First-principles data

| Compound | Symmetry | System | Method | Remark | Result |
|---|---|---|---|---|---|
| Zr5NiPt2 | P-4m2 | - | vdW-DF3-opt1 | - | density of states within about 0.4 eV of the Fermi level 0.923 states/eV per atom |
| CaAlF<sub>6</sub> | Fm-3m, cubic | (001) surface, 8.1 Å film | WC | doubtful | work function 9.40 eV |
| Sr<sub>8</sub>S<sub>2</sub>Te<sub>5</sub>Se | Immm, orthorhombic | - | DFT-HSE06 | - | density 4.490 g/cm³; mean distance to the nearest neighbour 3.201 Å; lattice constant a 9.182 Å; lattice constant b 9.191 Å; lattice constant c 12.99 Å; mean distance from Se to its 6 nearest neighbours 3.287 Å |
| NbSiC<sub>2</sub> | Pmn2<sub>1</sub>, orthorhombic | neutral V<sub>C</sub> center (next to 3 Nb and 1 Si), 32-atom cell | optB88-vdW | - | density of states within about 0.4 eV of the Fermi level 0.447 states/eV per atom |
| Zr2PbO2 | I4/mmm | neutral B interstitial, 25-atom cell | DFT-PBEsol | - | density of states within about 0.4 eV of the Fermi level 0.329 states/eV per atom |
| ZrTiSi | I4/mmm, tetragonal | - | DFT-PBEsol | - | volume 17.1 Å³ per atom |
| NbWS<sub>2</sub>Se<sub>2</sub> | P3m1, trigonal | neutral V<sub>Se</sub> center (site 4 of 4), 48-atom cell | DFT-r2SCAN | - | density of states within about 0.4 eV of the Fermi level 0.289 states/eV per atom |
| WRh<sub>3</sub> | P6<sub>3</sub>/mmc, hexagonal | Ru<sub>Rh</sub> center, 1 in 18 | DFT-r2SCAN | - | substitution energy 0.11 eV |
| WMo<sub>3</sub>STe<sub>7</sub> | Cm, monoclinic | neutral V<sub>Te</sub> center (site 1 of 7), 24-atom cell | r2SCAN+rVV10 | - | mean outward shift of the defect site's first shell of neighbours -0.089 Å; largest shift of a host atom 0.158 Å |
| La<sub>4</sub>PtNi<sub>3</sub> | Pmm2, orthorhombic | - | r2SCAN+rVV10 | - | volume 23.0 Å³ per atom |
| beta′-MoO3 | P21/c | Cd substituting for Mo (4-fold site), 1 in 8 | DFT-PBEsol | doubtful: the moment doesn't fit the electron count, so bands are partly filled on this k-mesh | net spin moment of the cell 3.784 μB; largest spin moment on one atom 0.966 μB |
| SrMg<sub>2</sub>As<sub>2</sub> | P-3m1, trigonal | - | HISS | - | theoretical band gap 2.24 eV |